According to PBEsol, Ca2PbBr6 (P-31m) has a formation energy from the elements of -1.79 eV per atom.
At the PBEsol level, TaMo (C2/m) shows a formation energy from the elements of -0.16 eV per atom.
According to r2SCAN+D4, MgAg2SiTeS3 (Cm) (remark: doubtful: it includes the strain energy of another functional's geometry) has a formation energy from the elements of -0.67 eV per atom.
At the mBEEF level, Ag2HgGeS3Te (Cm) (remark: doubtful: it includes the strain energy of another functional's geometry) shows a formation energy from the elements of -0.23 eV per atom.
According to PBEsol, CdPbAsP (Cc) has a formation energy from the elements of 0.09 eV per atom.
At the AM05 level, Mg3TiNi4 (P4/mmm) (remark: doubtful: it includes the strain energy of another functional's geometry) shows a formation energy from the elements of -0.18 eV per atom.
According to r2SCAN+D3(BJ), NbTi2Mo2S10 (Cm) has a formation energy from the elements of -1.20 eV per atom.
At the SevenNet-l3i5 (machine-learned potential) level, NbCo2B2 (Cmc2_1) shows a formation energy from the elements of -0.56 eV per atom.
At the PET-MAD-S 1.6+D3(BJ) (machine-learned potential) level, Mg4Zn2S4TeSe (Cm) shows a formation energy from the elements of -1.34 eV per atom.
At the PBEsol level, LaCu2F6 (C2/m) shows a formation energy from the elements of -2.49 eV per atom.
At the PBEsol level, ordered AlAs0.5Sb0.5 (P3m1) shows a formation energy from the elements of -0.24 eV per atom.
According to MACE-MPA-0 (machine-learned potential), MgYScPd3 (I4/mmm) has a formation energy from the elements of -0.83 eV per atom.
At the LDA level, Na3Ag2AuC6 (C2/m) shows a formation energy from the elements of 0.48 eV per atom.
At the rVV10 level, HfNb2AlC2 (P6_3/mmc) (remark: doubtful: it includes the strain energy of another functional's geometry) shows a formation energy from the elements of -0.67 eV per atom.
According to r2SCAN+rVV10, Cs2RbAsF6 (Fm-3m) has a formation energy from the elements of -2.72 eV per atom.
According to N12, MgScPt (P-62m) (remark: doubtful: it includes the strain energy of another functional's geometry) has a formation energy from the elements of -0.74 eV per atom.